Relaxed structures from a DFT study of Rh on In's site in InAl3P4 (P-43m)

They can include metastable forms and reference structures, such as a clean host or a free molecule. Learned potentials proposed many of the starting structures, and made any amorphous part.

A periodic cell (Al18In5P24Rh, charge -4), relaxed in DD-RSH-CAM:
48
Lattice="-5.5794 -5.5794 5.5794 -5.5794 5.5794 5.5794 -5.5794 0 -11.1589" pbc="T T T"
Al -8.274 -0.068 -8.46
P -9.669 -1.455 -7.051
P -7.046 1.464 -7.061
P -9.837 4.257 -6.899
Al -8.44 2.857 -5.668
Rh -11.147 -5.568 -5.581
In -11.149 -0.032 -5.578
In -5.578 0.028 -5.602
Al -8.468 -2.868 -5.525
P -12.451 4.267 -4.257
P -9.837 -4.246 -4.241
P -12.624 -1.452 -4.097
P -7.039 -1.446 -4.136
P -9.7 1.486 -4.126
Al -11.115 -2.862 -2.875
Al -11.242 2.851 -2.857
Al -5.577 -2.747 -2.764
Al -8.375 0.022 -2.801
Al -14.024 -0.066 -2.692
Al -2.68 0.076 -2.704
P -9.71 -1.445 -1.46
P -7.021 1.476 -1.45
P -9.703 4.123 -1.478
P -7.039 -4.112 -1.448
P -4.069 -1.451 -1.45
P -12.638 1.467 -1.45
Al -8.357 -2.747 0.01
In -11.185 0.01 -0.004
In -5.532 0.007 0.012
Al -8.363 2.829 0.006
P -9.683 -4.111 1.465
P -12.647 -1.446 1.457
P -7.003 -1.442 1.477
P -9.701 1.476 1.469
P -4.079 1.467 1.456
P -7.018 4.119 1.488
Al -14.036 0.077 2.713
Al -11.15 -2.749 2.774
Al -8.344 0.021 2.815
Al -5.599 -2.865 2.889
Al -5.477 2.848 2.865
P -9.686 -1.45 4.142
P -7.022 1.491 4.138
P -6.884 -4.243 4.251
Al -8.25 -2.86 5.535
In -11.142 0.025 5.613
Al -8.278 2.861 5.683
P -9.673 1.464 7.07

A periodic cell (Al18In5P24Rh, charge -3, net moment 1 μB), relaxed in DD-RSH-CAM:
48
Lattice="-5.5794 -5.5794 5.5794 -5.5794 5.5794 5.5794 -5.5794 0 -11.1589" pbc="T T T"
P -6.93 -1.291 -9.801
P -7.074 1.476 -7.058
P -9.695 -1.477 -7.041
Al -8.43 2.886 -5.656
In -5.608 0.017 -5.619
Al -8.45 -2.887 -5.549
P -9.789 -4.275 -4.208
P -7.061 -1.459 -4.151
P -9.705 1.501 -4.143
Al -11.126 -2.881 -2.875
Al -11.221 2.875 -2.858
Al -5.59 -2.758 -2.784
Al -13.974 -0.054 -2.757
Al -8.383 0.023 -2.817
Al -2.741 0.062 -2.768
P -9.713 -1.458 -1.488
P -4.101 -1.443 -1.473
P -12.617 1.471 -1.484
P -7.028 1.472 -1.469
P -9.696 4.13 -1.475
P -7.019 -4.115 -1.438
Al -8.361 -2.753 -0.005
In -11.171 0.011 -0.026
In -5.552 0.011 0.008
Al -8.367 2.814 -0.007
P -9.708 -4.115 1.425
P -7.009 -1.455 1.475
P -12.625 -1.44 1.455
P -9.701 1.47 1.46
P -4.11 1.475 1.467
P -7.032 4.129 1.458
Al -2.753 -0.055 2.738
Al -11.142 -2.76 2.766
Al -8.343 0.021 2.804
Al -13.984 0.063 2.751
Al -5.507 2.877 2.843
Al -5.598 -2.883 2.859
P -9.669 -1.463 4.133
P -7.023 1.504 4.128
P -6.935 -4.277 4.191
Al -8.274 -2.885 5.531
Rh -5.574 -5.567 5.573
In -11.119 0.014 5.601
In -5.573 -0.014 5.569
Al -8.297 2.887 5.641
P -7.028 -1.475 7.024
P -9.654 1.476 7.039
P -9.796 -1.289 9.784

A periodic cell (Al18In5P24Rh), relaxed in DD-RSH-CAM with forces of up to 0.12 eV/Å left:
48
Lattice="-5.5794 -5.5794 5.5794 -5.5794 5.5794 5.5794 -5.5794 0 -11.1589" pbc="T T T"
P -7.052 1.487 -7.021
Al -8.412 -2.862 -5.623
In -5.584 0.003 -5.57
Al -8.368 2.88 -5.6
P -9.871 -4.345 -4.372
P -12.579 -1.467 -4.152
P -7.083 -1.491 -4.16
P -9.695 1.517 -4.145
Al -11.165 -2.893 -2.888
Al -13.859 0.05 -2.866
Al -11.16 2.917 -2.871
Al -5.607 -2.797 -2.809
Al -8.382 0.006 -2.818
Al -2.749 -0.019 -2.708
P -7.075 -4.145 -1.501
P -9.702 -1.521 -1.527
P -4.169 -1.453 -1.455
P -7.034 1.442 -1.452
P -12.566 1.521 -1.529
P -9.691 4.145 -1.465
P -15.212 -1.217 -1.446
In -11.137 0 -0.073
Al -8.369 -2.805 -0.002
Al -8.366 2.794 -0.003
In -5.594 -0.003 0.064
P -12.568 -1.447 1.447
P -1.511 -1.201 1.436
P -9.701 1.445 1.447
P -9.662 -4.145 1.498
P -7.032 -1.521 1.522
P -4.175 1.52 1.526
P -7.042 4.15 1.458
Al -13.988 -0.018 2.703
Al -11.133 -2.795 2.801
Al -8.354 0.006 2.811
Al -5.571 -2.893 2.882
Al -2.875 0.052 2.86
Al -5.577 2.917 2.865
P -4.153 -1.469 4.144
P -7.042 1.517 4.141
P -9.653 -1.492 4.151
P -6.878 -4.337 4.369
Al -8.33 -2.858 5.621
In -11.146 0.006 5.561
In -5.576 0.034 5.574
Al -8.362 2.886 5.596
Rh -5.578 5.337 5.566
P -9.68 1.489 7.017

A periodic cell (Al18In5P24Rh, charge -2), relaxed in DD-RSH-CAM:
48
Lattice="-5.5794 -5.5794 5.5794 -5.5794 5.5794 5.5794 -5.5794 0 -11.1589" pbc="T T T"
P -7.106 1.506 -7.036
Rh -11.148 -5.557 -5.589
Al -8.443 -2.931 -5.559
In -5.642 0.011 -5.619
Al -8.433 2.945 -5.635
P -9.749 -4.374 -4.171
P -7.086 -1.486 -4.157
P -9.71 1.533 -4.151
Al -11.127 -2.923 -2.872
Al -11.199 2.936 -2.869
Al -5.591 -2.77 -2.793
Al -13.894 -0.019 -2.828
Al -8.389 0.026 -2.833
Al -2.801 0.027 -2.832
P -9.706 -1.481 -1.516
P -4.127 -1.432 -1.48
P -12.581 1.498 -1.516
P -7.028 1.457 -1.473
P -6.994 -4.113 -1.421
P -9.693 4.137 -1.45
Al -8.36 -2.759 -0.006
In -11.149 0.012 -0.049
In -5.566 0.011 0.03
Al -8.359 2.798 -0.009
P -9.731 -4.115 1.404
P -1.391 -1.174 1.392
P -7.028 4.139 1.433
P -7.01 -1.478 1.499
P -12.592 -1.431 1.459
P -9.692 1.46 1.458
P -4.138 1.498 1.498
Al -11.132 -2.769 2.775
Al -13.919 0.025 2.813
Al -8.332 0.025 2.814
Al -2.825 -0.02 2.808
Al -5.594 -2.927 2.854
Al -5.523 2.935 2.851
P -9.636 -1.487 4.138
P -4.144 -1.515 4.144
P -7.014 1.534 4.134
P -6.972 -4.377 4.158
Al -8.277 -2.929 5.541
In -11.081 0.01 5.596
In -5.57 0.007 5.567
Al -8.29 2.944 5.618
P -6.995 -1.511 6.995
P -9.617 1.503 7.016
P -9.75 -1.175 9.745

A periodic cell (Al18In5P24Rh, charge -2), relaxed in DD-RSH-CAM with forces of up to 0.11 eV/Å left:
48
Lattice="-5.5794 -5.5794 5.5794 -5.5794 5.5794 5.5794 -5.5794 0 -11.1589" pbc="T T T"
P -7.05 1.479 -7.049
Al -8.422 -2.86 -5.567
In -5.588 0.015 -5.605
Al -8.394 2.876 -5.641
P -9.809 -4.268 -4.266
P -7.052 -1.457 -4.148
P -9.699 1.511 -4.147
Al -11.124 -2.868 -2.876
Al -11.197 2.886 -2.855
Al -5.583 -2.767 -2.793
Al -13.926 -0.014 -2.801
Al -8.375 0.028 -2.82
Al -2.734 0.054 -2.741
P -7.035 -4.12 -1.468
P -9.697 -1.466 -1.499
P -4.116 -1.438 -1.468
P -12.597 1.489 -1.494
P -7.024 1.465 -1.461
P -9.687 4.144 -1.476
P -15.29 -1.302 -1.427
Al -8.36 -2.769 -0.007
In -11.159 0.009 -0.044
In -5.56 0.009 0.022
Al -8.361 2.816 -0.008
P -12.605 -1.435 1.45
P -1.426 -1.296 1.406
P -9.699 1.464 1.445
P -9.688 -4.121 1.451
P -7.021 -1.464 1.481
P -4.125 1.489 1.477
P -7.033 4.147 1.457
Al -13.988 0.054 2.723
Al -11.14 -2.767 2.775
Al -8.345 0.028 2.803
Al -2.794 -0.015 2.782
Al -5.526 2.885 2.836
Al -5.597 -2.869 2.858
P -9.669 -1.459 4.128
P -4.129 -1.47 4.129
P -7.023 1.511 4.13
P -6.915 -4.266 4.249
Al -8.299 -2.858 5.55
In -11.13 0.015 5.583
In -5.569 0.008 5.569
Al -8.325 2.877 5.625
Rh -5.569 5.459 5.566
P -7.01 -1.467 7.011
P -9.672 1.479 7.031

A periodic cell (Al18In5P24Rh, charge -1, net moment 1 μB), relaxed in DD-RSH-CAM:
48
Lattice="-5.5794 -5.5794 5.5794 -5.5794 5.5794 5.5794 -5.5794 0 -11.1589" pbc="T T T"
Al -8.436 0.027 -8.296
P -9.731 -1.49 -7.004
P -7.071 1.502 -7.012
Al -8.441 -2.898 -5.571
In -11.15 0.027 -5.583
In -5.614 0.007 -5.578
Al -8.391 2.921 -5.609
Rh -11.149 5.34 -5.585
P -9.833 -4.359 -4.26
P -12.568 -1.487 -4.16
P -7.088 -1.487 -4.146
P -9.711 1.541 -4.145
Al -11.136 -2.898 -2.868
Al -13.865 0.025 -2.867
Al -5.591 -2.778 -2.799
Al -8.388 0.027 -2.823
Al -2.757 0.026 -2.764
Al -11.18 2.923 -2.834
P -7.028 -4.122 -1.459
P -9.698 -1.49 -1.513
P -4.14 -1.428 -1.472
P -15.248 -1.221 -1.476
P -12.583 1.504 -1.507
P -7.031 1.451 -1.456
P -9.688 4.154 -1.443
In -11.145 0.006 -0.052
Al -8.362 -2.779 0
In -5.577 0.003 0.046
Al -8.361 2.801 0
P -7.034 4.157 1.439
P -9.696 -4.123 1.458
P -7.023 -1.491 1.512
P -12.584 -1.424 1.468
P -1.471 -1.21 1.465
P -9.693 1.451 1.455
P -4.143 1.502 1.503
Al -11.135 -2.777 2.795
Al -13.967 0.028 2.762
Al -8.335 0.027 2.82
Al -5.544 2.921 2.828
Al -5.587 -2.901 2.867
P -9.634 -1.489 4.141
P -7.013 1.541 4.142
P -6.895 -4.361 4.263
Al -8.284 -2.897 5.57
In -11.106 0.008 5.571
Al -8.331 2.921 5.606
P -9.652 1.502 7.011
